{"compound": "Ga₂CdBa₂O₆", "space_group": "C2/m", "method": "HISS", "theoretical band gap [eV]": 4.15}